hydroxylated monoclinic HfO2(-111), with 2.3 terminal OH, 2.3 bridging OH and 2.3 H2O per nm², C atom (bonded to 3 H and C; one of 4 alike) of intact adsorbed Hf(NEtMe)4, coverage 0.76 per nm²; HSE06 ΔSCF on r2SCAN+rVV10 geometries (remark: its lab check passed, but had no case like this; at best metastable, as a reacted form is lower; a bond of the surface opens); C 1s binding energy (referenced to the vacuum level of the adsorbate-free surface, calibrated to one measured line) 289.63 eV
titanium(III) nitride in Fm-3m, vacancy-mediated La diffusion, substituting for Ti, as a complex with a vacant Ti site; RPBE on r2SCAN geometries (remark: not checked against measurements); vacancy–solute binding energy, positive for attraction 0.23 eV
a-InZnO (In:Zn = 5:1), O atom (bonded to 3 In and 1 Zn; 2.61 Å from the defect) at an O vacancy (charge +2; the missing O was bonded to 2 In and 1 Zn; nearest metals Zn at 2.1 Å, In at 2.5 Å, In at 2.5 Å, Zn at 2.6 Å and In at 3.4 Å); LAK on r2SCAN geometries (remark: such values missed their lab check; a learned potential made the glass); ¹⁷O quadrupolar coupling constant C_Q 1.65 MHz
nitrogen vacancy near the Al2O3/Al0.25Ga0.75N(0001) interface, in Al0.25Ga0.75N, 6.1 Å from interface 2 (Al0.25Ga0.75N (000-1), N face, against Al2O3), 4 Ga neighbours; r²SCAN (remark: one site in one model; a metastable level in HSE06; not converged with the cell's size; the same calculation in HSE06 missed its lab check); trap energy ET − EV for the +3/+2 transition, with respect to the Al0.25Ga0.75N valence band 0.39 eV
TiSi2 in Fddd, Ar migration by the interstitial mechanism, at rest Ar takes a site of Si and pushes that atom out, with a the shortest axis and c the longest; RPBE on rescaled r2SCAN geometries (remark: not checked against measurements; the small cell strains the interstitial, raising its energy; the small cell strains the saddle, raising its energy; an unconverged hop may be higher; a lower path may have been missed; by separate channels that join only at a higher energy); energy barrier to diffusion parallel to the (010) plane uncorrected for zero-point vibrations 0.88 eV; diffusion barrier in the (010) plane with r2SCAN zero-point correction 0.87 eV
gas-phase reaction SiH2(CH3)(N(CH3)2) + BH3 → SiH3N(CH3)2 + BH2CH3; PW6B95-D3(BJ)//ωB97X-D3(BJ) (remark: not checked against measurements); enthalpy change of the reaction at 298 K -11.6 kJ mol⁻¹
α-quartz silicon(IV) oxide in P3221, nearest-neighbor V_O–C_Si pair, N↑ − N↓ equivalent to 0 μB at q = -2 and 1 μB at q = -3, higher-lying local minimum at q = -2; HSE (remark: it has rearranged away from the named sites; an unsure charge correction; other motions may carry the capture; one vibration describes it poorly; from an extrapolated curve; such barriers missed their lab check, and real ones can be far lower); non-radiative hole-capture barrier by Marcus theory, starting from charge state -3 1.34 eV
reaction CoCp2(g) + 2/3 Si3H8(g) → CoSi2(s) + 5 C2H2(g) + 8/3 H2(g); ωB97M(2) with measured sublimation enthalpies and rev-vdW-DF2's formation energy of the solid (remark: the same calculation in ωB97M-V missed its lab check); ΔHr at 298 K 8.29 eV
zinc monoxide, C_O center, total spin moment of 0 μB in the +4 charge state and 1 μB in the +3 charge state; HSE (remark: the same atoms are lower as another defect; one charge is never the lowest (negative U); an unsure charge correction); trap level Et − Ev (+3/+4) 1.33 eV; trap depth Ec − Et (+3/+4) 1.22 eV
aluminium nitride, nearest-neighbor V_Al–S_N pair, charge 0, spin 1, about Cs symmetry, nucleus: Al with 4 N at 1.88 to 1.89 Å, 1.88 Å from the atom with the most spin, mean of 2 alike; HSE (remark: the isotropic part lacks core polarization); a_iso(²⁷Al) -14.7 MHz; ²⁷Al dipolar hyperfine coupling b (A∥ = a_iso + 2b) 0.52 MHz
bare W(110), ordered monolayer of the carboxylic acid C12H22O2 (R-COOH → RCOO* + ½ H2, R = undec-10-enyl); rev-vdW-DF2 (remark: this kind of calculation missed its lab check; at one density or more, a carboxylate has bent over, and binds through its carbon too); molecular areal density of lowest energy per molecule (candidates 3.54, 4.04 and 4.72) 3.54 molecules/nm²
a-InGaZnO4 at a low density of 5.53 g/cm³, Zn atom (bonded to 4 O; 3.99 Å from the defect) at two interstitial H from a split H2 (charge 0; as one H on metal and a hydroxyl; the metals nearest to either H are Zn at 1.6 Å, Ga at 2.4 Å, Zn at 2.5 Å, Ga at 2.6 Å and Zn at 2.7 Å); r²SCAN (remark: not checked against measurements; a learned potential made the glass; with the core hole its sign may differ); initial-state contribution to the Zn 1s binding energy shift from the average over Zn atoms in the defect-free film 0.07 eV; initial-state zinc 1s core-electron binding energy minus that of the same atom without the defect 0.05 eV
pristine Mo(110), band of the rock of CH3 bonded to Mo and Si (the 3rd highest in wavenumber of 3 such; one mode per cell) at the reacting site after the step SiMe3(NMe2) → SiMe3* + NMe2*, slab model with a cell area of 1.1 nm²; r2SCAN+rVV10 (remark: such values missed their lab check in r2SCAN+rVV10; the product may have lower forms); harmonic normal-mode frequency 708 cm-1; harmonic wavenumber after deuteration (H → D) 534 cm-1
aqueous oxidation of the Si-As bond of SiH2(OH)-AsH2 (a cluster model of arsenic-doped silicon) by peracetic acid with HF, 3 explicit H2O added, c(etchant) = 1 mol/L, etchant parts already associated, alternative path other than the lowest, multistep oxidation; r2SCAN-D4/SMD//B3LYP-D4 (remark: this method missed its lab check; rough, as a constrained structure stands in for a saddle); Gibbs free energy barrier at 25 °C (largest rise from the reactants or any preceding minimum) 41.7 kJ mol⁻¹
a-GaZnO (Ga:Zn = 5:1), O atom (bonded to 3 Ga; 3.91 Å from the defect) at interstitial H (charge -1; as a hydroxyl; nearest metals Ga at 2.3 Å, Ga at 2.4 Å, Ga at 2.6 Å, Ga at 2.7 Å and Zn at 3.1 Å); r²SCAN (remark: such values missed their lab check; a learned potential made the glass; metals trap two of the electrons); ¹⁷O quadrupolar coupling constant C_Q 4.87 MHz; asymmetry parameter η of the electric field gradient tensor 0.38
anatase titanium(IV) oxide, Cr_Ti center, charge -1, spin 3/2, about D2d symmetry, nucleus: Cr with 6 O at 1.97 to 1.98 Å, part of the defect and with the most spin; DD-PBE0 on HSE06 geometries; net spin within the atom's Voronoi cell 2.764 electrons